Computed values

## Sc2BiSbTe6 (P1), As substituting for Te (site 4 of 6), 1 in 18
rVV10 results
remark: doubtful: the moment doesn't fit the electron count, so bands are partly filled on this k-mesh
net spin moment of the cell: 0.754 μB
largest spin moment on one atom: 0.228 μB

## (100) CaGa₂SiN₄ surface (#121), film 4.9 angstroms in thickness
TASK results
electron affinity: 3.22 eV